Computed values

ordered Na1.5Li0.5Se (space group P-4m2, No. 115) was studied in r²SCAN, where its average electron effective mass equals 0.27 m0.
Within r²SCAN, SrInO6I (space group P312, No. 149) is found to have an average electron effective mass of 0.48 m0.
BaCd2C3N6 (space group C2/m, No. 12) was studied in GGA-PBEsol (remark: doubtful), where its average electron effective mass equals 0.71 m0.
Ga3AlSb3As (space group Pm, No. 6) was studied in mBJ, where its average electron effective mass equals 0.07 m0.
Within r²SCAN, Mg2Hg2SeTe3 (space group P-4m2, No. 115) is found to have an average electron effective mass of 0.11 m0.
Y2ScAlO6 (space group C2/m, No. 12) was studied in r²SCAN+D3(BJ)-ATM, where its average electron effective mass equals 0.98 m0.
Within optB88-vdW, AlSiTe (space group R-3m, No. 166) is found to have an average electron effective mass of 0.39 m0.
Ca2PbBr6 (space group C2/m, No. 12) was studied in LDA, where its average electron effective mass equals 0.77 m0.
Within rev-vdW-DF2, ordered MgSe0.5Te0.5 (space group P4/mmm, No. 123) is found to have an average electron effective mass of 0.21 m0.
Within r²SCAN+D4, ordered CaBr0.5Cl3.5 (space group P1, No. 1) (remark: doubtful) is found to have an average electron effective mass of 1.28 m0.
Within LDA, Cs2SnBrCl3I2 (space group Fmm2, No. 42) is found to have an average electron effective mass of 0.29 m0.
NaHTe (space group P2_1/m, No. 11) was studied in GGA-PBEsol, where its average electron effective mass equals 0.48 m0.
Sc2YAlN4 (space group P4mm, No. 99) was studied in r²SCAN, where its average electron effective mass equals 0.27 m0.
Within GGA-PBEsol, Mg4CdSSe4 (space group Imm2, No. 44) is found to have an average electron effective mass of 0.18 m0.
ordered Ba0.75Ca0.25Te (space group Cmmm, No. 65) was studied in r²SCAN (remark: doubtful), where its average electron effective mass equals 0.39 m0.
Within GGA-PBEsol, InGaAl3N5 (space group Imm2) is found to have an average electron effective mass of 0.23 m0.
ordered SnS0.5Se1.5 (space group C2, No. 5) was studied in GGA-PBEsol, where its average electron effective mass equals 0.19 m0.
GaIBr (space group C2/m, No. 12) was studied in TM, where its average electron effective mass equals 0.32 m0.
InGeSbI6 (space group P312) was studied in r²SCAN+SOC, where its average electron effective mass equals 0.46 m0.
Within r²SCAN-L, Rb3NbSe4 (space group I-43m, No. 217) is found to have an average electron effective mass of 1.03 m0.
Within HSE, MgLi2SiSe4 (space group Pmn2_1, No. 31) is found to have an average electron effective mass of 0.27 m0.
Within optPBE-vdW, K2Li2TeSe (space group Pmc2_1, No. 26) is found to have an average electron effective mass of 0.26 m0.
Al6WO12 (space group R-3, No. 148) was studied in AM05 (remark: doubtful), where its average electron effective mass equals 5.99 m0.
Ba2SbAsO7 (space group Imma) was studied in r²SCAN, where its average electron effective mass equals 0.34 m0.